Calculated properties

Calculations on a neutral vacancy on the Ga sublattice (site 1 of 2) in Ga₂AlN₃ (C222₁) (supercell of 48 atoms) with r²SCAN yield a mean outward shift of the defect site's first shell of neighbours of 0.176 Å and a largest shift of a host atom of 0.180 Å.
Calculations on the (1 0 0) face of Al₆P₅Sb (C2) (film thickness 11.8 Å) with HISS yield an electron affinity of 4.21 eV.
Calculations on Ga on the Nb site in rhombohedral potassium niobate (R3m) (1-in-9 replacement) with HSE06 (remark: doubtful: it includes the strain energy of another functional's geometry) yield a substitution energy of 9.22 eV.
Calculations on D019 Fe₃Ge (P6₃/mmc) with PBEsol+DMFT yield a largest lasting moment of a d shell in the paramagnet of 1.329 μB and a largest instantaneous moment of a d shell of 2.112 μB.
With PBEsol, we obtain for Se on the As site (site 1 of 2) in Ga₄PAs₂Sb (Pm) (1-in-8 replacement) (remark: doubtful: the k-mesh, or the interpolation on it, may be too coarse) a substitution energy of -0.03 eV.
With PBEsol+SOC, we obtain for Co₃Ru₃Ge₂Si (P6̄2m) a density of states within about 0.4 eV of the Fermi level of 1.154 states/eV per atom, a largest spin moment on one atom of 1.442 μB and a largest orbital moment on one atom, in size of 0.094 μB.
With PBEsol, we obtain for ZnCdW₂Se₈ (P2) a calculated band gap of 0.00 eV.
With r2SCAN0, we obtain for neutral As on the Zn site in La₂CdZnAs₂O₂ (P4̄m2) (supercell of 32 atoms) a calculated widest gap near the Fermi level of 0.478 eV, a net spin moment of the cell of 1 μB and a largest spin moment on one atom of 0.365 μB.